{"formula": "CoRhMnGe", "sg": "Fm-3m", "case": "random alloy", "xc": "DFT-r2SCAN", "formation energy [eV per atom]": -0.4}
{"formula": "Cu2Cd0.875Zn0.125GeS4", "sg": "Pmn21", "case": "random alloy", "xc": "DFT-r2SCAN", "formation energy [eV per atom]": -0.5}
{"formula": "AgAl(Te1−xSx)2 (x = 0.104)", "sg": "I-42d", "case": "random solid solution", "xc": "r2SCAN+rVV10", "formation energy [eV per atom]": -0.4}
{"formula": "Au4Ba3Sr2Zn2", "sg": "P-3m1", "xc": "r2SCAN+rVV10", "formation energy [eV per atom]": -0.6}
{"formula": "Td-NbIrTe4", "sg": "Pmn21", "xc": "r2SCAN+rVV10", "formation energy [eV per atom]": -0.5}
{"formula": "GexTi1−xO2 (x = 0.5)", "sg": "P4_2/mnm", "case": "random solid solution", "xc": "DFT-r2SCAN", "formation energy [eV per atom]": -2.5}
{"formula": "Mn7O12Y", "sg": "Im-3", "xc": "r2SCAN+U", "formation energy [eV per atom]": -2.2}
{"formula": "PbxSn1−xO (x = 0.25)", "sg": "P4/nmm", "case": "random solid solution", "xc": "r2SCAN+rVV10", "formation energy [eV per atom]": -1.4}
{"formula": "Al2.533Y1.467C3", "sg": "R-3m", "case": "random solid solution", "xc": "DFT-r2SCAN", "remark": "The cell didn't keep the structure that is given, since its atoms moved up to 1.5 Å from their sites, so its values are those of a distorted form", "formation energy [eV per atom]": -0.1}
{"formula": "Ca4Bi1.467P0.533O", "sg": "I4/mmm", "case": "random solid solution", "xc": "r2SCAN+rVV10", "formation energy [eV per atom]": -1.8}
{"formula": "FeSb2Y6", "sg": "P-62m", "xc": "r2SCAN+rVV10", "formation energy [eV per atom]": -0.6}
{"formula": "TixZr1−xC (x = 0.733)", "sg": "Fm-3m", "case": "random solid solution", "xc": "DFT-r2SCAN", "formation energy [eV per atom]": -0.9}
{"formula": "Ni0.733Rh0.267Al", "sg": "Pm-3m", "case": "random alloy", "xc": "DFT-r2SCAN", "formation energy [eV per atom]": -0.8}
{"formula": "RhIn3", "sg": "P42/mnm", "xc": "DFT-r2SCAN", "formation energy [eV per atom]": -0.4}
{"formula": "Pb2RaSb2", "sg": "R-3m", "xc": "r2SCAN+rVV10", "formation energy [eV per atom]": -0.5}
{"formula": "Nb1.5Ta1.5B4", "sg": "Immm", "case": "random alloy", "xc": "DFT-r2SCAN", "formation energy [eV per atom]": -0.8}
{"formula": "GexSn1−xSe (x = 0.625)", "sg": "Pnma", "case": "random solid solution", "xc": "r2SCAN+rVV10", "formation energy [eV per atom]": -0.3}
{"formula": "MnxGa1−xNi (x = 0.233)", "sg": "Pm-3m", "case": "random solid solution", "xc": "DFT-r2SCAN", "formation energy [eV per atom]": -0.4}
{"formula": "PbxSn1−xTe (x = 0.257)", "sg": "Fm-3m", "case": "random solid solution", "xc": "r2SCAN+rVV10", "formation energy [eV per atom]": -0.3}
{"formula": "Ni1.5Mn1.5V2O8", "sg": "Cmce", "case": "random solid solution", "xc": "r2SCAN+U", "formation energy [eV per atom]": -2.1}
{"formula": "Ti2FeSi2", "sg": "C2/m", "xc": "DFT-r2SCAN", "formation energy [eV per atom]": -0.6}
{"formula": "CH3N5OZn", "sg": "Pbcm", "xc": "r2SCAN+rVV10", "formation energy [eV per atom]": -0.3}
{"formula": "PSU", "sg": "P4/nmm", "xc": "DFT-r2SCAN", "formation energy [eV per atom]": -1.5}
{"formula": "Mo(Se1−xTex)2 (x = 0.3635)", "sg": "R3m", "case": "random solid solution", "xc": "r2SCAN+rVV10", "formation energy [eV per atom]": -0.6}
{"formula": "Co2Mn0.5Hf0.5Sn", "sg": "Fm-3m", "case": "random alloy", "xc": "DFT-r2SCAN", "formation energy [eV per atom]": -0.2}
{"formula": "In0.75Sc0.25TaO4", "sg": "P2/c", "case": "random alloy", "xc": "DFT-r2SCAN", "formation energy [eV per atom]": -2.8}
{"formula": "BiO6VZn2", "sg": "P-1", "xc": "DFT-r2SCAN", "formation energy [eV per atom]": -1.9}
{"formula": "Bi2Fe3AlO9", "sg": "Pbam", "case": "random solid solution", "xc": "r2SCAN+U", "formation energy [eV per atom]": -1.9}
{"formula": "AgHS", "sg": "Aem2", "xc": "r2SCAN+rVV10", "formation energy [eV per atom]": -0.1}
{"formula": "Cu3PSSe3", "sg": "Cm", "xc": "DFT-r2SCAN", "formation energy [eV per atom]": -0.2}
{"formula": "ZnSnSbAs", "sg": "I-42d", "case": "random solid solution", "xc": "r2SCAN+rVV10", "formation energy [eV per atom]": -0.1}
{"formula": "cubic AlLaO3", "xc": "DFT-r2SCAN", "formation energy [eV per atom]": -3.6, "measured": "AlLaO3 (perovskite, R-3c): formation enthalpy -1801.6 kJ/mol (298 K)"}